When the reaction SiH3Cl(g) → SiH3* + Cl* (dissociative adsorption) at the two atoms of one dimer (bare Si and bare Si) on otherwise H-saturated Si(001)(2×1) (in-plane supercell area 2.36 nm²) is calculated with r2SCAN+rVV10, the Si-Si bond length of the newly formed bond in the product is 2.34 angstrom and the interatomic distance of the newly created Cl-Si bond in the reaction product is 2.09 angstrom.